First-principles data

We ran r2SCAN+D4 on triclinic C₁₄N₂H₆TeSe (P1, no. 1) (remark: doubtful) and found that its hole eff. mass (directional harmonic avg.) is 0.520 mₑ.
When triclinic C₂₆H₁₈Se₂ (P-1, no. 2) (at a pressure of 1 GPa) is calculated with TASK (remark: doubtful), the hole eff. mass (directional harmonic avg.) is 3.520 mₑ.
When Bi4Sc4Se8TeS3 (Pm) is calculated with rev-vdW-DF2, the hole eff. mass (directional harmonic avg.) is 0.552 mₑ.
We ran DFT-PBEsol on N-Nb2O5 (C2/m) and found that its hole eff. mass (directional harmonic avg.) is 9.033 mₑ.